{"formula": "monoclinic ZrSn2F8", "sg": "C2/m", "xc": "r²SCAN+rVV10", "field gradient Vzz (Zr) [×10²¹ V/m²]": 2.04, "field gradient's asymmetry (Zr)": 0.49, "quadrupole coupling size (Zr) [MHz]": 8.69, "highest NQR line (Zr) [MHz]": 2.50, "field gradient Vzz (Sn) [×10²¹ V/m²]": -23.4, "field gradient's asymmetry (Sn)": 0.17}
{"formula": "filled skutterudite NdPt4Ge12", "xc": "r2SCAN", "remark": "4f levels left out", "computed band gap with spin-orbit coupling [eV]": 0.00}
{"formula": "tetragonal MnRuGe4", "sg": "I4/mcm", "xc": "r2SCAN", "magnetic moment [μB per atom]": 0.0}
{"formula": "Zr6ZnGa", "sg": "Pm-3", "xc": "r2SCAN", "absorption of a small sphere in water (400 to 700 nm) [μm²/μm³]": 14, "absorption of a small sphere in water (700 to 1350 nm) [μm²/μm³]": 3.5}
{"formula": "rhombohedral Ba3Pd7Pt2", "sg": "R-3m", "xc": "r2SCAN", "nearest neighbours (Pd–Pt) [Å]": 2.68, "nearest neighbours (Pd–Pd) [Å]": 2.81, "nearest neighbours (Ba–Pd) [Å]": 3.23, "nearest neighbours (Ba–Pt) [Å]": 3.26}
{"formula": "spinel Y2MgS4", "xc": "r2SCAN", "elastic constant (C11) [GPa]": 92.7, "elastic constant (C12) [GPa]": 53.5, "elastic constant (C44) [GPa]": 32.8}
{"formula": "La5RhZn4", "sg": "P4/mmm", "xc": "r2SCAN", "plasma frequency [eV]": 3.37, "rms Fermi velocity [×10⁵ m/s]": 3.65, "resistivity times mean free path [×10⁻¹⁶ Ω m²]": 17.5, "lowest plasma frequency [eV]": 2.55, "highest plasma frequency [eV]": 3.71, "resistivity times mean free path along best axis [×10⁻¹⁶ Ω m²]": 14.5}
{"formula": "orthorhombic Sr2CaRh", "sg": "Cmcm", "xc": "r²SCAN+rVV10", "shear modulus [GPa]": 12.6, "Young's modulus [GPa]": 31.8, "Poisson ratio": 0.27, "density [g/cm³]": 3.84, "hydrostatic bulk modulus [GPa]": 22.0, "universal anisotropy index": 0.31}